Simulation summary

tetragonal Ag3Ni in #123 by HSE06 hybrid DFT -> DOS within ~0.2 eV of EF 0.313 states/eV per atom, average electron speed at the Fermi level 8.367 10⁵ m/s, Voigt–Reuss–Hill shear modulus 30.67 GPa, E_Hill 83.87 GPa, elastic modulus C11 144.4 GPa, elastic modulus C12 69.13 GPa